Simulation summary

Calculations on monolayer HfS2 on a polar monolayer of CuInP2Se6 (√3×√3 on 1×1 cells, rotated by 30°, the polar layer strained to fit, the polar layer's dipole away from HfS2, which lies on its side without the Cu) with HSE06 on r2SCAN+rVV10 geometries (remark: not checked against measurements) yield a valence band offset (VBO) of HfS2 measured upward from the polar layer's valence band edge of -0.783 eV, an energy of the highest HfS2 valence state with respect to the vacuum underneath the polar layer of -6.634 eV, a ΔE_C (HfS2 − polar layer) of -0.841 eV and a HfS2 CB edge vs. vacuum below the polar layer of -4.543 eV.

Calculations on monolayer GaSe on a polar monolayer of α-In2Se3-type Al2Se3 (1×1 on 1×1 cells, the polar layer strained to fit, the polar layer's dipole away from GaSe, which lies on its sixfold side) with rev-vdW-DF2 with spin-orbit coupling (remark: not checked against measurements) yield a valence band offset (VBO) of GaSe measured upward from the polar layer's valence band edge of 0.770 eV, an energy of the highest GaSe valence state with respect to the vacuum underneath the polar layer of -4.151 eV, a ΔE_C (GaSe − polar layer) of 0.854 eV and a GaSe CB edge vs. vacuum below the polar layer of -2.409 eV.